Calculations on Ba4MnSb3O12 [Im-3m] with r²SCAN+U yield an rms atomic displacement of barium per Cartesian direction at 298 K of 0.080 Å, an rms atomic displacement of manganese per Cartesian direction at 298 K of 0.072 Å, an rms atomic displacement of antimony per Cartesian direction at 298 K of 0.054 Å and an rms atomic displacement of oxygen per Cartesian direction at 298 K of 0.093 Å.